Calculated properties

According to HSE06, a WHg2TlF6(010) slab in Immm (7.8 Å thick film) has an electronic DOS in a window of about ±0.2 eV centered on the Fermi energy of 0.557 states/eV per atom.
At the HSE06+D3(BJ) level, a sheet of HfTaSe2Te2 in Cm (3 layers) shows an electronic DOS in a window of about ±0.2 eV centered on the Fermi energy of 0.376 states/eV per atom.
According to PBEsol, a (100) thin film of IrB (around 8 angstroms thick, outermost iridium swapped out for cobalt) has an electronic DOS in a window of about ±0.2 eV centered on the Fermi energy of 0.652 states/eV per atom, an electron spin polarization in an energy window around EF of -4.46 % and a maximum atom-resolved spin moment of 0.700 μB.
At the r2SCAN level, a FeCo5(010) slab in Cmmm (5.3 Å thick film) shows an electronic DOS in a window of about ±0.2 eV centered on the Fermi energy of 0.774 states/eV per atom, an electron spin polarization in an energy window around EF of -59.25 % and a maximum atom-resolved spin moment of 2.932 μB.
At the r2SCAN level, a CaRuNiGa2(100) slab in I-4m2 (8.3 Å thick film) shows an electronic DOS in a window of about ±0.2 eV centered on the Fermi energy of 0.511 states/eV per atom.
According to HSE06, a (100) thin film of BaZn2Sb2 (approximately 13 Å thick, indexed in the unit cell of the ordered structure) has an electronic DOS in a window of about ±0.2 eV centered on the Fermi energy of 0.290 states/eV per atom.
At the HSE06 level, a Co8Al(110) slab in I4/mmm (10.5 Å thick film) shows an electronic DOS in a window of about ±0.2 eV centered on the Fermi energy of 0.228 states/eV per atom, an electron spin polarization in an energy window around EF of 0.61 % and a maximum atom-resolved spin moment of 2.039 μB.
According to r2SCAN, a PtPd2Cu(001) slab in Cmcm (3.8 Å thick film) has an electronic DOS in a window of about ±0.2 eV centered on the Fermi energy of 1.333 states/eV per atom.
According to PBEsol, the (001) surface of NiB in Cmcm (10.4 Å film) has an electronic DOS in a window of about ±0.2 eV centered on the Fermi energy of 0.286 states/eV per atom.
At the HSE06 level, a ScCr6Ge6(10-11) slab in P6/mmm (3.8 Å thick film) shows an electronic DOS in a window of about ±0.2 eV centered on the Fermi energy of 0.279 states/eV per atom.
According to r2SCAN+rVV10, a V5W4Cr(101) slab in P4/mmm (11.8 Å thick film) has an electronic DOS in a window of about ±0.2 eV centered on the Fermi energy of 0.851 states/eV per atom.
At the MGGAC level, the (10-11) surface of Ta2Mo5 in R-3m (11.4 Å film) shows an electronic DOS in a window of about ±0.2 eV centered on the Fermi energy of 0.711 states/eV per atom.